formula & space group & system & theory & cubic-to-harmonic force ratio in percent at classical thermal displacements & 100 × τ$_{4ph}$⁻¹/τ$_{total}$⁻¹ for heat-carrying modes & coherences' conductivity κ$_C$ as a percentage of total lattice thermal conductivity \\
\hline
Ba4InSbO8 & Cmmm & at 600 K & DFT-r2SCAN & 23 & 22 & 22 \\
L10 PdMn & - & 300 K & DFT-r2SCAN & 16 & 12 & 0.00 \\